Simulation summary

Crystal & Case & Functional & Remark & Electron SBH [eV] & Valence-band Schottky barrier [eV] \\
\hline
Ti in place of Ni at the interface of NiSi2(001) on Si(001) & 1.69×10¹⁴ per cm² & HSE06 hybrid DFT & another sort of site lies lower; an idealized interface; the same calculation in r2SCAN failed its lab check & 0.28 & 0.87 \\